We ran PW91 on a neutral K self-interstitial (K(i)) in Sn2Au4K [I4/mcm] (28-site supercell) and found that its DOS within ~0.4 eV of EF is 0.318 states/eV per atom. We ran r2SCAN meta-GGA on TiSiGe [Fdd2] and found that its DOS within ~0.4 eV of EF is 0.334 states/eV per atom. When AlVMnB2 [C2/m] is calculated with DFT (PBEsol), the DOS within ~0.4 eV of EF is 0.504 states/eV per atom and the energy of mixing ΔE_mix (reference states: Mn2AlB2 and V2AlB2, both in space group Cmmm) is -18.87 meV per atom. When a Sr-for-Ba substitution (Sr(Ba)) in AlBaSi [P-6m2] (substituted fraction x = 1/8) is calculated with r2SCAN meta-GGA, the DOS within ~0.4 eV of EF is 0.456 states/eV per atom. We ran r2SCAN meta-GGA on CoRuV2Si2 [Pmn21] and found that its DOS within ~0.4 eV of EF is 0.797 states/eV per atom. When TaW2MoSe8 [P3m1] is calculated with DFT (PBEsol), the DOS within ~0.4 eV of EF is 0.202 states/eV per atom. When an In-for-Al substitution (In(Al)) (next to 8 Al, 2 Ta and 2 Ti) in Al9NbTaTi [Fmm2] (doped with 11.1% indium) is calculated with SCAN, the DOS within ~0.4 eV of EF is 0.260 states/eV per atom. We ran PBE+D3(BJ) on Br substituting for Se (site 2 of 3) in Nb2W2S5Se3 [P3m1] (1 in 9) (remark: doubtful) and found that its DOS within ~0.4 eV of EF is 0.333 states/eV per atom. We ran DFT (PBEsol) on a neutral Cu interstitial (Cu(i)) in SnCa2PCl3 [P4/mmm] (28-site supercell) and found that its DOS within ~0.4 eV of EF is 0.169 states/eV per atom. We ran DFT (PBEsol) on B2 ZnY [Pm-3m] and found that its DOS within ~0.4 eV of EF is 0.915 states/eV per atom. We ran rVV10 on ordered Ta0.5Nb0.5S2 [P2/m] and found that its DOS within ~0.4 eV of EF is 0.526 states/eV per atom, its maximum zone-centre vibrational frequency of the computational cell is 365.2 cm⁻¹ and its energy of mixing ΔE_mix (reference states: TaS2 and NbS2, both in space group P-3m1) is -3.042 meV per atom. When Ni2Al3 [R-3m] is calculated with DFT (PBE), the DOS within ~0.4 eV of EF is 0.691 states/eV per atom.